{"formula": "bare 4H-SiC(11-20)", "case": "C atom (bonded to 3 H and C) of intact adsorbed EtSH, coverage 0.93 per nm²", "xc": "r²SCAN ΔSCF on r²SCAN+rVV10 geometries", "remark": "not checked against measurements; at best metastable, as a reacted form is lower", "C 1s ΔBE vs. C bonded to 3 H and C in EtSH gas [eV]": -0.22, "initial-state part of the C 1s shift (relative to C bonded to 3 H and C in gaseous EtSH) [eV]": 1.21, "final-state (screening) part of the C 1s shift (relative to C bonded to 3 H and C in gaseous EtSH) [eV]": -1.43}
{"formula": "unsupported (101) nanosheet comprising 3 cationic layers of t-HfO2 (P42/nmc)", "case": "indexed with a = 3.6 Å, b = 3.6 Å, c = 5.2 Å, coverage of 4 H2O per 45 Å² on each surface", "xc": "PBEsol on r²SCAN+rVV10 geometries", "remark": "the same calculation in r2SCAN+rVV10 missed its lab check; the bare film is only metastable; it may have no barrier to the lower form; only metastable", "integral adsorption energy per H2O, starting from the uncovered film (negative for exothermic uptake) [eV]": -1.103}
{"formula": "H-containing amorphous SiBCN (8 at.% H, simulated as Si28B24N54C8H10)", "case": "one NO molecule, diffusion bottleneck in a single cell, its center 1.73 Å from the closest atom of the guest-free glass, closest contact d(O–H) = 2.03 Å", "xc": "r²SCAN on r²SCAN+rVV10 geometries", "remark": "not checked against measurements; the glass is a bond-switching model; the search can miss sites where the gas takes an electron or reacts; for the intact gas, which may also react with the glass; what the saddle joins is unconfirmed; the barrier is only a lower bound for its path; the top is approximate, as no saddle converged", "permeation barrier (highest point on the lowest-barrier path through the glass, relative to the free gas) [eV]": 0.38, "migration barrier from the lowest-energy site to the highest saddle point on the most favorable path through the glass [eV]": 0.60}
{"formula": "gaseous B(OiPr)2", "case": "name: diisopropoxoboron", "xc": "G0W0@ωB97X-D3(BJ)//ωB97X-D3(BJ)", "remark": "not checked against measurements", "ionisation energy of occupied level 7, counted from the highest, degenerate levels grouped [eV]": 13.2, "ionisation energy of occupied level 8, counted from the highest, degenerate levels grouped [eV]": 13.3, "ionisation energy of occupied level 9, counted from the highest, degenerate levels grouped [eV]": 14.0, "ionisation energy of occupied level 10, counted from the highest, degenerate levels grouped [eV]": 14.0, "ionisation energy of occupied level 11, counted from the highest, degenerate levels grouped [eV]": 14.1, "ionisation energy of occupied level 12, counted from the highest, degenerate levels grouped [eV]": 14.3}
{"formula": "aqueous-phase Si–P bond scission in the cluster model Si(OH)3–PH2 of P-doped Si, etchant HF2⁻", "case": "1 M etchant, 3 more waters treated explicitly, associative channel, distinct from the lowest-lying path found", "xc": "ωB97M-V/C-PCM//B3LYP-D4", "remark": "this method missed its lab check", "Gibbs free energy barrier at 25 °C (largest rise from the reactants or any preceding minimum) [kJ mol⁻¹]": 48.7}
{"formula": "4H-SiC with a nitrided SiO2 dielectric on its polar faces", "case": "O atom (bonded to 2 Si at 1.63 to 1.64 Å with an angle of 127°; 2.4 Å from the defect's centre; 2.3 Å into the amorphous SiO2 from the interface at the C face (000-1) of 4H-SiC) at an O vacancy (charge 0; 1.5 Å into the amorphous SiO2 from the interface at the C face (000-1) of 4H-SiC) in a stack", "xc": "r²SCAN ΔSCF on HSE06 geometries", "remark": "atoms' shifts narrowly missed their lab check; one small model of the interface", "O 1s binding energy shift with respect to the same atom without the defect [eV]": -0.19}
{"formula": "SiICH2CHCH2* dissociation into CH2CHCH2* and SiI* on the Co/Si-terminated CoSi2(110) surface", "xc": "harmonic transition-state theory on RPBE//rev-vdW-DF2", "300 °C reverse rate constant per site at unit coverages, log10(k/s⁻¹)": 2.7}
{"formula": "substitutional iridium impurity on a host site 2.3 Å below the stepped (10-15) face of ruthenium", "xc": "BEEF-vdW on rescaled rev-vdW-DF2 geometries", "remark": "the same calculation in rev-vdW-DF2 missed its lab check on pure metals", "E_sub (Ir replacing Ru, solid Ir and Ru as references) [eV]": -0.09, "ΔE_seg (this site minus the equivalent site at 3.9 Å depth) [eV]": 0.10}
{"formula": "β-Si3N4", "case": "substitutional Ge impurity at the Si site neighboring a substitutional C impurity at the Si site (Ge_Si–C_Si), overall spin moment 0 μB when the defect charge is -2, 1 μB when it is -3, metastable arrangement when it is -2", "xc": "r2SCAN meta-GGA", "remark": "one charge is never the lowest (negative U); one vibration describes it poorly; from an extrapolated curve; such barriers missed their lab check, and real ones can be far lower", "Marcus barrier for electron capture in charge state -2 [eV]": 0.29}
{"formula": "amorphous Ga-Zn oxide (Ga:Zn = 1:2)", "case": "O atom (bonded to 1 Ga and 2 Zn; 1.60 Å from the defect) at interstitial H (charge +1; as a hydroxyl; nearest metals Zn at 2.2 Å, Ga at 2.5 Å, Zn at 2.5 Å, Zn at 2.9 Å and Ga at 3.0 Å)", "xc": "r2SCAN meta-GGA", "remark": "not checked against measurements; a learned potential made the glass; without the cell's charged background, about 0.2 eV higher per unit of positive charge; with the core hole its sign may differ", "initial-state O 1s binding energy relative to the average for oxygen in the defect-free film [eV]": -0.05, "defect-induced initial-state shift in the O 1s binding energy of the same atom [eV]": 0.51}
{"formula": "hydrogenated amorphous silicon carbide (SiC:H) with 42% H (modelled as Si40C44H60)", "case": "reaction Si-C + HCl → Si-Cl + H-C of one molecule with one Si-C bond, mean over 3 typical bonds", "xc": "r²SCAN on r²SCAN+rVV10 geometries", "remark": "barely checked against measurements; the glass is a bond-switching model; probably about 0.2 eV too low, to judge by coupled cluster on molecules; many such bonds gave no path; at some sites a higher saddle may lie on the way", "relative TS energy ΔE_TS (w.r.t. the gas-phase reactant and guest-free glass) [eV]": 2.90, "ΔE‡ relative to the molecule's lowest minimum beside the bond [eV]": 1.69}
{"formula": "Se-doped BP (F-43m, 3.12% of P sites substituted, 1.3×10²¹ cm⁻³)", "case": "periodic dopants in the neutral charge state, lattice vectors of the r2SCAN-relaxed undoped host, spin-orbit effects omitted", "xc": "HSE06 on r²SCAN geometries", "remark": "not checked against measurements", "cell volume times rms matrix element of the dopant potential between conduction states separated by 0.69 Å⁻¹ and lying 0.04 eV from the band edge [eV Å³]": 9}
{"formula": "elementary step Al(CH3CH(CH2)CH3)2* + TiI4* → Al(CH3CH(CH2)CH3)2I* + TiI3* over Al3Ti(110) with Al termination", "xc": "optB88-vdW//rev-vdW-DF2", "remark": "the same calculation in rev-vdW-DF2 missed its lab check", "activation barrier with respect to the separately adsorbed reactants [eV]": 0.60}
{"formula": "reaction HCl* → Cl* + H* on Si-terminated NbSi2(10-12) precovered with 9.1 Cl per nm²", "case": "surface cell area 1.53 nm²", "xc": "optB88-vdW//rev-vdW-DF2", "remark": "the same calculation in rev-vdW-DF2 missed its lab check on clean surfaces' barriers; the layer has a lower arrangement that the search missed; the surface itself rearranges; counts from the reactant's rearranged layer; the search may have missed a lower arrangement of the layer; may include a further rebuilding of the surface; the clean surface was searched harder than the layer; the clean surface's value is doubtful", "coverage-induced shift of the transition-state energy from its clean-surface value, both relative to the gas phase [eV]": 0.92}
{"formula": "a-In–Ga–Zn–O with cation ratio In:Ga:Zn = 2:1:1", "case": "Ga atom (with a share of the trapped electrons; neighbours O at 1.87, 1.95 and 1.96 Å; nearest metal In at 2.66 Å; 1.62 Å from the defect) at an O vacancy with one H 2.3 Å away (charge -1; as H on metal; the missing O was bonded to 1 In, 1 Ga and 1 Zn; the metals nearest to the vacant site are Ga at 1.6 Å, In at 1.8 Å, Zn at 2.6 Å, Zn at 2.9 Å and Ga at 3.4 Å)", "xc": "r²SCAN ΔSCF", "remark": "not checked against measurements; a learned potential made the glass; metals trap two of the electrons, and in HSE06 such forms are almost never as stable as charge +1; without the cell's charged background, about 0.2 eV higher per unit of positive charge", "XPS chemical shift ΔE_b of the Ga 2p level relative to its mean in the defect-free film [eV]": -0.45}
{"formula": "a-In–Ga–Zn–O with cation ratio In:Ga:Zn = 1:4:1", "case": "metal with a share of the trapped electrons at interstitial H (charge -1; with two electrons trapped on metals)", "xc": "HSE06 on r²SCAN geometries", "remark": "such values missed their lab check; a learned potential made the glass; some sites may ionize in a larger cell; most sites include a lasting rearrangement of the glass; most sites are probably less stable than at charge +1", "absolute ⁷¹Ga C_Q (mean of 17 sites where that metal is Ga) [MHz]": 23.4, "minimum absolute ⁷¹Ga quadrupolar coupling constant C_Q among 17 sites where that atom is Ga [MHz]": 10.2, "⁷¹Ga nuclear quadrupole coupling constant C_Q (largest absolute value, 17 sites with Ga in that position) [MHz]": 35.4, "1σ scatter in the magnitude of C_Q(⁷¹Ga) over 17 sites occupied by Ga [MHz]": 7.4}
{"formula": "zinc-blende InP", "sg": "F-43m", "case": "Be on In's site, in its lowest form at each charge", "xc": "HSE06 hybrid DFT", "defect relaxation volume in charge state -1 at E_F = E_VBM [Å3]": -25.6, "Ω_rel for q = -1 with E_F at the conduction-band minimum [Å3]": -39.7, "slope of defect formation energy vs. (001) biaxial tensile strain, charge state -1, Fermi level at VBM [meV/%]": 103, "strain derivative of the defect formation energy under uniaxial tension along [110], charge state -1, Fermi level at the VBM [meV/%]": 51}
{"formula": "initially bare ZrN(100), after replacing 1.2 N per nm² by 2 O each", "case": "0.84 nm² surface cell", "xc": "RPBE//r²SCAN+rVV10", "φ [eV]": 2.67, "change in surface work function compared with the surface before modification [eV]": 0.54}
{"formula": "gaseous GaMe2(NCO)", "case": "name: (isocyanato)dimethylgallium", "xc": "binary-encounter-Bethe (BEB) theory on G0W0 levels//ωB97X-D3(BJ)", "remark": "not checked against measurements", "peak position of the electron-impact ionization cross section [eV]": 82}
{"formula": "a-In–Ga–Zn–O with cation ratio In:Ga:Zn = 10:1:1", "case": "O atom (bonded to 4 In at 2.10 to 2.26 Å), defect-free, melt-quenched sample 7", "xc": "HSE06 on r²SCAN geometries", "remark": "such values missed their lab check; a learned potential made the glass", "¹⁷O C_Q [MHz]": -3.09}
{"formula": "gaseous Zr(SiH3)(NMe2)3⁻", "case": "doublet, anion of: tris(dimethylamido)(silyl)zirconium", "xc": "ωB97X-D3(BJ)", "Hirshfeld charge of the zirconium atom [e]": 0.43, "net charge on the silyl ligand from Hirshfeld analysis [e]": -0.47, "minimum Hirshfeld fragment charge q(NMe₂) of one dimethylamido ligand [e]": -0.35, "highest charge on one dimethylamino ligand from Hirshfeld population analysis [e]": -0.29, "Hirshfeld spin population on the Zr atom": 0.73, "integrated Hirshfeld spin density on the silyl group": 0.13}
{"formula": "intermediate of the gas-phase ligand exchange Cu(acac)2 + SiCl4 → Cu(acac)Cl + SiCl3OC(CH3)(CHC(CH3)(O))", "case": "doublet, with both the old and the new bonds; acac: acetylacetonate", "xc": "PBE0-D3(BJ)//ωB97X-D3(BJ)", "remark": "not checked against measurements", "H − H(separated reactants) at 298 K [kJ mol⁻¹]": 31.5}
{"formula": "Mo(110)-(2×1) with 0.5 ML of O in threefold hollow sites", "case": "C atom (in C8H21N2Si; bonded to 3 H and C; one of 6 alike) of reacted SiH2(NHtBu)2 (split into C8H21N2Si (on O) and H (on Mo)), at a coverage of 0.55/nm²", "xc": "r²SCAN ΔSCF on r²SCAN+rVV10 geometries", "remark": "not checked against measurements; other products may be lower", "core-level C 1s binding-energy shift (relative to C bonded to 3 H and C in gaseous SiH2(NHtBu)2, after adding the adsorbate-free surface's work function) [eV]": -0.45, "initial-state part of the C 1s shift (relative to C bonded to 3 H and C in gaseous SiH2(NHtBu)2, after adding the adsorbate-free surface's work function) [eV]": 1.04, "final-state (screening) part of the C 1s shift (relative to C bonded to 3 H and C in gaseous SiH2(NHtBu)2, after adding the adsorbate-free surface's work function) [eV]": -1.49}
{"formula": "cubic BAs", "sg": "No. 216", "case": "substitutional Bi impurity at the B site (Bi_B), most stable geometry for each charge state", "xc": "HSEsol", "remark": "not checked against measurements", "one third of the trace of the isotropic elastic dipole tensor, Tr(P)/3, in the +2 charge state with the Fermi energy at the valence-band edge (positive if the defect expands the lattice) [eV]": 26.0}